{"compound": "TaWN", "space_group": "No. 157", "method": "MACE-MPA-0 (machine-learned potential)", "G_Hill [GPa]": 100.2, "E_VRH [GPa]": 267.2, "C11 [GPa]": 382.4, "C12 [GPa]": 184.4, "C13 [GPa]": 220.2, "C33 [GPa]": 393.7}